DFT results

PdPt$_{4}$ (C2/m) was studied in r²SCAN, where its min. Pd–1NN distance equals 2.771 Å and its longest center-to-vertex distance in the Pd coordination polyhedron equals 2.795 Å.
Within r²SCAN, P$_{2}$Pd$_{8}$Sb (C2/m) is found to have a min. Pd–1NN distance of 2.342 Å and a longest center-to-vertex distance in the Pd coordination polyhedron of 2.494 Å.